Simulation summary

Task: estimate the r2SCAN result for Ba2Mn7F18 [P-1].
Answer: magnetic moment per atom 0.18 Bohr magnetons per atom

Q: What does MACE-MPA-0 (machine-learned potential) give for AgHg₂InSe₄ [No. 8]?
A: The lowest zone-center optical phonon frequency (negative if imaginary) is 18.23 1/cm.

Task: estimate the PBE result for Nb2TiVO8 [Cm].
Answer: magnetic moment per atom 0.19 Bohr magnetons per atom

Task: estimate the PBEsol result for TaNbN [No. 156].
Answer: formation enthalpy -0.95 eV atom⁻¹

Q: What does PBEsol give for Y₄O₄SeTe [No. 12]?
A: The hole eff. mass (directional harmonic avg.) is 0.404 m0.

Task: estimate the PBE result for orthorhombic ZnGeN2 [Pna21].
Answer: formation enthalpy -0.15 eV atom⁻¹

Task: estimate the revPBE+D3 result for a sheet of SnSb₂Te₄ (biaxially strained in plane by +3%).
Answer: electron band mass 0.11 m0

Q: What does PBE give for VAu2Cu [Fmmm]?
A: The formation enthalpy is 0.06 eV atom⁻¹.